First-principles data

Ag2CdZn3Ga2S8 [P1]; r2SCANh; calculated direct gap E_g^dir: 2.67 eV; calculated E_g^SOC: 2.66 eV; density ρ: 4.50 g/cm^3; E_compound − E_competing phases: 8 meV atom⁻¹
CdP4 [P21/c]; a search for surface states (r2SCAN+rVV10); semilocal-DFT surface bandgap: 0.52 eV